SevenNet-l3i5 (machine-learned potential) gives LiScO2 (R-3m) a Hill-averaged shear modulus G_H of 56.95 GPa, an E_Hill of 146.7 GPa, a largest normal-mode wavenumber at the simulation cell's Brillouin-zone center of 550.6 cm⁻¹, a ν_H of 0.288, a polycrystalline P-wave velocity of 7.569 km s⁻¹ and a shear sound speed (polycrystalline) of 4.130 km s⁻¹.